{"formula": "CdHfF6", "sg": "R-3", "xc": "HSE06", "computed smallest direct gap [eV]": 8.37}
{"formula": "SmBN₂", "sg": "R-3m, No. 166", "xc": "r²SCAN", "remark": "4f moments left out", "net spin moment [μ_B/atom]": 0.00}